First-principles data

tetragonal GaNiSe₂ in P-4m2, under 1.5 GPa pressure by DFT-r2SCAN → density of states within about 0.2 eV of the Fermi level 0.659 states/eV per atom, mean Fermi velocity 2.961 10⁵ m/s
trigonal Co₆CAs₂ in P-31m, under 10 GPa pressure by HSE03 → density of states within about 0.2 eV of the Fermi level 0.409 states/eV per atom, spin polarisation near the Fermi level -25.87 %, largest spin moment on one atom 1.683 μB
ZnPbSi4N2 in P-6m2 by DFT-HSE06 → density of states within about 0.2 eV of the Fermi level 0.314 states/eV per atom
tetragonal TcPb₂O₄ in I4/mmm by OFR2 → density of states within about 0.2 eV of the Fermi level 0.301 states/eV per atom
SrAg2Si2 in I4/mmm, -1% biaxial strain in the (001) plane by DFT-r2SCAN → density of states within about 0.2 eV of the Fermi level 0.276 states/eV per atom, energy relative to the unstrained cell 1.680 meV/atom, mean in-plane stress, positive in tension -1.296 GPa
tetragonal SnTa in I4/mmm, lattice fixed to that of VSn by DFT-r2SCAN → density of states within about 0.2 eV of the Fermi level 0.761 states/eV per atom, mean Fermi velocity 4.021 10⁵ m/s
tetragonal Ni₅Pt₂Fe₂Mn in P4mm by r2SCAN+rVV10 → density of states within about 0.2 eV of the Fermi level 0.946 states/eV per atom, spin polarisation near the Fermi level -62.87 %, largest spin moment on one atom 3.645 μB
tetragonal Hg₂PdHf in P4/mmm by MS-PBEl → density of states within about 0.2 eV of the Fermi level 0.790 states/eV per atom
SbGaSeTe2 in R3m, at 1 GPa by DFT (LDA) → density of states within about 0.2 eV of the Fermi level 0.219 states/eV per atom
orthorhombic Pb₃FeMn₂ in Cmmm by DFT-PBEsol → density of states within about 0.2 eV of the Fermi level 0.642 states/eV per atom, spin polarisation near the Fermi level -7.09 %, largest spin moment on one atom 2.471 μB, orbital moment of the most magnetic element 0.061 μB, shear modulus (Hill average) 52.89 GPa, Young's modulus (Hill average) 132.7 GPa
MoCo4Al5 in P4/mmm, +2.4% biaxial strain in the (001) plane by HSE03 → density of states within about 0.2 eV of the Fermi level 0.384 states/eV per atom, mean in-plane stress, positive in tension 8.845 GPa
cubic Ru₄FeZr in F-43m by DFT-PBEsol → density of states within about 0.2 eV of the Fermi level 1.226 states/eV per atom, spin polarisation near the Fermi level -3.64 %, largest spin moment on one atom 3.102 μB
FeIr2Co in Pmmn by vdW-DF-cx → density of states within about 0.2 eV of the Fermi level 1.294 states/eV per atom, spin polarisation near the Fermi level 26.65 %, largest spin moment on one atom 1.919 μB
tetragonal IrAl₂ in I4₁/amd, lattice fixed to that of Al₂Cu by DFT (LDA) → density of states within about 0.2 eV of the Fermi level 0.380 states/eV per atom
rhombohedral MoV₃Nb₂ in R-3m, -3% (0001) biaxial strain by r2SCAN+SOC (remark: doubtful: the average over energy may be far from the value at the Fermi level itself, and can even change the other way) → density of states within about 0.2 eV of the Fermi level 0.639 states/eV per atom
trigonal Re₃S₅Se in P3m1 by r2SCAN+D3(BJ) → density of states within about 0.2 eV of the Fermi level 0.876 states/eV per atom
cubic MgSn₃S₄ in Pm-3m by LDA+SOC → density of states within about 0.2 eV of the Fermi level 0.086 states/eV per atom
NiCu6 in C2/m by DFT-HSE06 → density of states within about 0.2 eV of the Fermi level 0.275 states/eV per atom
tetragonal Cu₄Sc₃ in I4/mmm by HISS → density of states within about 0.2 eV of the Fermi level 0.346 states/eV per atom, spin polarisation near the Fermi level 17.09 %, largest spin moment on one atom 0.307 μB
cubic Au₃Ta in Pm-3m by DFT-PBEsol → density of states within about 0.2 eV of the Fermi level 1.722 states/eV per atom, mean Fermi velocity 2.047 10⁵ m/s, elastic constant C11 188.0 GPa, elastic constant C12 193.8 GPa, elastic constant C44 12.75 GPa
cubic GaNiPtRh in F-43m, +1.5% (110) biaxial strain by DFT (LDA) → density of states within about 0.2 eV of the Fermi level 1.216 states/eV per atom, mean Fermi velocity 1.865 10⁵ m/s, spin polarisation near the Fermi level -50.18 %, largest spin moment on one atom 0.490 μB, magnetocrystalline anisotropy (positive for an easy axis) 0.012 meV/atom, magnetocrystalline anisotropy per volume (positive for an easy axis) 0.153 MJ/m³
Pt5InGe in P4/mmm, -1.5% biaxial strain in the (001) plane by DFT-HSE06 → density of states within about 0.2 eV of the Fermi level 0.296 states/eV per atom, energy relative to the unstrained cell 6.833 meV/atom, mean in-plane stress, positive in tension -4.743 GPa
monoclinic Cu₇Au₃ in C2/m, under uniaxial strain of +1.2% in the [100] direction by HISS → density of states within about 0.2 eV of the Fermi level 0.208 states/eV per atom
hexagonal chromium(II) sulfide (CrS) in P6₃/mmc by DFT-r2SCAN (remark: not the ground state; doubtful) → density of states within about 0.2 eV of the Fermi level 0.427 states/eV per atom